Q: What does r2SCAN+rVV10 give for Ge2In2S3 [R3m, No. 160]?
A: The mass per unit volume is 4.72 g cm⁻³, the decomposition energy (negative if stable) is 48 meV/atom and the cohesive energy of the solid is 3.74 eV/atom.

Q: What does r²SCAN give for RuB4 [P42/nmc]?
A: The mass per unit volume is 6.14 g cm⁻³, the decomposition energy (negative if stable) is 177 meV/atom and the cohesive energy of the solid is 6.22 eV/atom.